DFT results

Sb8SeS5Te6 in Cm; HSE06+D3(BJ) (remark: doubtful: it includes the strain energy of another functional's geometry); mixing energy relative to Sb4Se3Te3 and Sb4S3Te3 in the R3m structure -2.189 meV/atom
Sb4SeS2Te3 in #8; N12 (remark: doubtful: it includes the strain energy of another functional's geometry); mixing energy relative to Sb4Se3Te3 and Sb4S3Te3 in the R3m structure -2.106 meV/atom